First-principles data

crystal  symmetry  theory  result
KTaO2  R3m, no. 160  r²SCAN  calculated density 8.31 g cm⁻³; formation energy with respect to competing phases 175 meV atom⁻¹; cohesive energy E_c 5.90 eV per atom
NbAl5  R32  PBEsol  calculated density 3.93 g cm⁻³; formation energy with respect to competing phases 47 meV atom⁻¹; total DOS at the Fermi energy 0.22 per eV per atom
Pd2AgHg(211)  P4/mmm, no. 123  r²SCAN  specific surface energy 1.22 J/m^2
K6MgCl8  I4/mmm, no. 139  a fit to the RPA's screening (on r2SCAN's bands)  screening parameter μ 1.26 Å⁻¹